compound	symmetry	case	theory	result
rock-salt LaAs	Fm-3m	-3.6% biaxial strain in the (001) plane, other dimensions held	PBE	⟨dNN⟩ 2.985 Å; shortest center-to-vertex distance in the As coordination polyhedron 2.985 Å; distance from arsenic to the furthest atom in its first coordination sphere 3.096 Å
TiSiC2	R3m	+1.6% uniaxial deformation along [11-20], cell otherwise fixed	PBEsol	⟨dNN⟩ 1.932 Å; shortest center-to-vertex distance in the C coordination polyhedron 1.905 Å; distance from carbon to the furthest atom in its first coordination sphere 2.073 Å
K5NaSe3 (potassium sodium selenide)	P-62m	in the unit cell of K5AgSe3	PBEsol	⟨dNN⟩ 3.045 Å; mean Na-site bond distance (CN = 3) 2.700 Å
TiHf2Se3Te3	-	freestanding sheet, biaxial in-plane strain ε = +1.5%	PBE	⟨dNN⟩ 2.707 Å; height difference Δz between the highest and lowest atoms 3.487 Å; shortest center-to-vertex distance in the Se coordination polyhedron 2.589 Å; distance from selenium to the furthest atom in its first coordination sphere 2.701 Å
MnAl intermetallic	Pm-3m	in the unit cell of MnFe	LDA	⟨dNN⟩ 2.374 Å; mean Al-site bond distance (CN = 8) 2.374 Å
InBiSb4Se6Te3	-	sheet, +4.8% biaxial strain in its plane	PBEsol	⟨dNN⟩ 2.791 Å; height difference Δz between the highest and lowest atoms 6.938 Å; shortest center-to-vertex distance in the In coordination polyhedron 2.657 Å; distance from indium to the furthest atom in its first coordination sphere 2.704 Å
YAlTaNbO8	P2	on the lattice of YScTaNbO8	r²SCAN	⟨dNN⟩ 1.974 Å; mean Al-site bond distance (CN = 6) 2.026 Å
WSeTe	-	freestanding sheet	PBE	⟨dNN⟩ 2.631 Å; height difference Δz between the highest and lowest atoms 3.773 Å; unit-cell edge length a 3.357 Å; b-axis length 6.271 Å; mean W-site bond distance (CN = 8) 2.714 Å
VWMo2S8 (vanadium tungsten molybdenum sulfide)	P3m1	in the unit cell of NbWMo2S8	PBE+D3(BJ)	⟨dNN⟩ 2.396 Å; mean V-site bond distance (CN = 6) 2.356 Å
HfTi3Si4 (hafnium titanium silicide)	Pm	(001) plane strained biaxially by +2%, remaining dimensions unchanged	r²SCAN	⟨dNN⟩ 2.538 Å; shortest center-to-vertex distance in the Ti coordination polyhedron 2.596 Å; distance from titanium to the furthest atom in its first coordination sphere 2.842 Å
MoNbS3Se	-	freestanding sheet, biaxial in-plane strain ε = -0.5%	PBEsol	⟨dNN⟩ 2.428 Å; height difference Δz between the highest and lowest atoms 3.272 Å; shortest center-to-vertex distance in the Mo coordination polyhedron 2.397 Å; distance from molybdenum to the furthest atom in its first coordination sphere 2.537 Å
NbRu3O8 (niobium ruthenium oxide)	Cmmm	(100) plane strained biaxially by +2%, remaining dimensions unchanged	PBE	⟨dNN⟩ 1.986 Å; shortest center-to-vertex distance in the O coordination polyhedron 1.910 Å; distance from oxygen to the furthest atom in its first coordination sphere 2.079 Å
antiperovskite Ca3PbO	Pm-3m	+2% uniaxial strain along [110], other dimensions held	r²SCAN	⟨dNN⟩ 2.633 Å; shortest center-to-vertex distance in the O coordination polyhedron 2.423 Å; distance from oxygen to the furthest atom in its first coordination sphere 2.447 Å
1T'-TaTe2	C2/m	+2% uniaxial strain along [100], other dimensions held	PBE+D3(BJ)	⟨dNN⟩ 2.744 Å; shortest center-to-vertex distance in the Ta coordination polyhedron 2.674 Å; distance from tantalum to the furthest atom in its first coordination sphere 2.899 Å
GaB3N3P	P3m1	in the unit cell of AlB3N3P	PBE+D3(BJ)	⟨dNN⟩ 1.695 Å; mean Ga-site bond distance (CN = 3) 1.777 Å
GeWS2Te2	P3m1	in the unit cell of SnWS2Te2	rev-vdW-DF2	⟨dNN⟩ 2.843 Å; mean Ge-site bond distance (CN = 12) 3.299 Å